First-principles data

titanium niobium silicide (TiNbSi) (P3m1)
functional: PET-MAD-S 1.6 (machine-learned potential)
elastic stiffness coefficient c11: 166.2 GPa
elastic stiffness coefficient c12: 101.3 GPa
elastic stiffness coefficient c13: 111.5 GPa
elastic stiffness coefficient c33: 212.2 GPa
elastic stiffness coefficient c44: 59.88 GPa